First-principles data

Q: What does PBEsol0 give for substitutional Ge on the Ga site (site 2 of 8) in Ga8 S3 Se3 Te2 in P3m1 (sublattice concentration 1/24) (remark: doubtful)?
A: The net spin magnetisation per cell is 1 μB.

Q: What does DFT-LDA give for substitutional Sb on the Te site (site 3 of 3) in Mg2 Se1 Te3 Zn2 in Pm (+2% biaxial strain in the (001) plane ({0001} of the parent hexagonal lattice), 1 in 12 substituted) (remark: doubtful)?
A: The net spin magnetisation per cell is 0.179 μB and the highest spin moment of any atom is 0.035 μB.

Q: What does DFT-LDA give for substitutional N on the O site (site 4 of 5) in Ge1 In2 O7 Si1 in Cm (sublattice concentration 1/21)?
A: The net spin magnetisation per cell is 1 μB and the highest spin moment of any atom is 0.895 μB.

Q: What does mBJ give for a neutral F interstitial in rutile SnO2 in P42/mnm (24-atom cell)?
A: The net spin magnetisation per cell is 1 μB and the highest spin moment of any atom is 0.418 μB.

Task: estimate the DFT-LDA result for neutral H in an interstitial position in Ge1 Si11 in P3m1 (48-atom supercell) (remark: doubtful: the moment doesn't fit the electron count, so bands are partly filled on this k-mesh).
Answer: net spin magnetisation per cell 0.555 μB and highest spin moment of any atom 0.053 μB

Q: What does PBE+D3(BJ) give for a neutral Mo-on-vanadium antisite defect in Mo1 S2 Te2 V1 in P3m1 (24-atom supercell)?
A: The net spin magnetisation per cell is 1.803 μB and the highest spin moment of any atom is 0.503 μB.

Task: estimate the DFT-LDA result for substitutional As on the S site in sodium bismuth sulfide in R-3m (sublattice concentration 1/14) (remark: doubtful: the moment doesn't fit the electron count, so bands are partly filled on this k-mesh).
Answer: net spin magnetisation per cell 0.550 μB and highest spin moment of any atom 0.171 μB

Q: What does DFT (PBEsol) give for substitutional Se on the Cl site in cesium chloride in Pm-3m (sublattice concentration 1/16)?
A: The net spin magnetisation per cell is 1 μB and the highest spin moment of any atom is 0.928 μB.